DFT results

titanium disilicide (TiSi2) in Fddd, free-standing (111) nanofilm (thickness 0.87 nm), a<b<c axis convention, 14 atomic layers, both sides ending in Si with the cut 0.28 Å above the next Si layer, ordered layer of adsorbed O (4.4 atoms/nm²) on the top surface | DFT-r2SCAN (remark: partly reconstructed from the ideal cut) | O height above the topmost atom of the film: 1.06 Å | shortest O(ads)–Si interatomic distance: 1.68 Å
copper (Cu) in Fm-3m, free-standing (110) nanofilm (thickness 1.14 nm), 9 atomic layers thick, top surface covered by an ordered oxygen overlayer at 5.5 atoms nm⁻² | DFT-r2SCAN | O height above the topmost atom of the film: 0.69 Å | shortest O(ads)–Cu interatomic distance: 1.84 Å